Calculated properties

HSE06 ΔSCF run on GeO2/Ge(001) interface, O atom (bonded to 1 H at 0.96 Å and 1 Ge at 1.74 Å with an angle of 117°; bonded to the added H; 1.9 Å into the amorphous GeO2 from the interface) at interstitial H (charge 0; spin moment 1 μB; 2.4 Å into the amorphous GeO2 from the interface) in a stack (remark: atoms' shifts narrowly missed their lab check; one small model of the interface; the mean of any spin-split line; the H stays a proton, with its electrons on the stack's own atoms) finished: ΔBE (O 1s, same atom, with defect minus without) = 1.15 eV
HSE06-D3//r²SCAN+rVV10 run on OH adsorbed on low-cristobalite SiO2(101) with a surface OCH3 density of 4.9 nm⁻², coverage 0.61 per nm², reacted: OH2 (with H from the surface, unbound) (remark: not checked against measurements; other products may be lower) finished: reactive adsorption energy relative to the gas-phase molecule (negative = exothermic) = -1.26 eV
r2SCAN meta-GGA run on polar o-ZrO2 co-doped on the cation sublattice with Ca (6.25%) and Mo (6.25%), zero stress, single Zr28Ca2Mo2O64 SQS cell, homogeneous polarization switching with polar and spacer layers interchanged (remark: the same calculation in r2SCAN+rVV10 missed its lab check; real films switch at far lower fields) finished: forward-switching intrinsic Ec, from the steepest gradient of the energy–polarization path = 6.6 MV/cm, backward-switching intrinsic Ec, from the steepest gradient of the energy–polarization path = 6.3 MV/cm
LC-ωPBE-D3(BJ)/SMD//B3LYP-D4 run on aqueous cleavage of the Si-O bond of Si(CH=CH2)(CH3)2-OSiH3 (a cluster model of a silylated oxide or low-k film) by water, direct pathway with no adduct intermediate, in pure water, 3 extra water molecules treated explicitly (remark: this method missed its lab check) finished: largest free energy barrier at 25 °C measured from the reactants or any preceding minimum = 136.9 kJ mol⁻¹, log10 of the reaction rate per bond in 1/s from the Eyring equation for pure water at 25 °C = -11.2
HSE06 on r²SCAN geometries run on amorphous Ga2O3, O atom (bonded to 3 Ga; 2.56 Å from the defect) at an O vacancy holding one H (charge -1; as H on metal; the missing O was bonded to 3 Ga; nearest metals Ga at 1.9 Å, Ga at 1.9 Å, Ga at 2.0 Å, Ga at 2.6 Å and Ga at 3.2 Å) (remark: such values missed their lab check; a learned potential made the glass; metals trap two of the electrons) finished: ¹⁷O quadrupolar coupling constant C_Q = 6.66 MHz
ωB97M-V/SMD//B3LYP-D4 with no outer waters run on aqueous [AsO2(HPO4)(OH)]²⁻, tetrahedral, singlet, ligand bound by 1 phosphoryl O, protonated at phosphoryl O; ligand, in any protonation state: phosphate finished: Wiberg index for As bonding to the phosphoryl O of the ligand = 0.62, lowest As–oxo Wiberg bond index = 1.07, largest As=O Wiberg bond index = 1.17, Wiberg bond order of the As–hydroxide bond = 0.72
optB88-vdW//rev-vdW-DF2 run on the reaction SiH4* → SiH3* + H* on Si-terminated tetragonal WSi2(112) precovered with 7.2 Si per nm², 1.24 nm² cell (remark: the same calculation in rev-vdW-DF2 missed its lab check on clean surfaces' barriers; the surface itself rearranges; an adsorbed state may be short-lived) finished: activation barrier for the back reaction starting from separately adsorbed products = 1.51 eV
HSE06 hybrid DFT run on isolated Ge adatom on an unsupported hBN monolayer (remark: such sites, shapes and spins missed their lab check) finished: total spin magnetisation (q = 0) = 2 μB, minimum Ge–N distance for defect charge 0 = 2.40 Å, Bader charge on Ge (q = 0) = 0.02 e, total spin magnetisation (q = -1) = 3 μB